First-principles data

Calculations on a surface O atom (bonded to Si, and to Hf of the adsorbate; 0.3 Å below the adsorbate-free surface's top heavy atom) beside the adsorbed product of the step O-Hf(NEtMe)3* + N2H4 → O-Hf(NEtMe)2(NHNH2)* + HNEtMe (earlier: Hf(NEtMe)4 binds at O-H and loses NEtMe as HNEtMe) on hydroxylated α-cristobalite SiO2(101) (single silanols, 4.9 OH/nm²) (0.61 nm⁻² coverage) with r2SCAN+rVV10 (remark: the product may have lower forms) yield a bond length d(O-Si) of 1.60 Å and a d(O–Hf_ads) of 1.97 Å.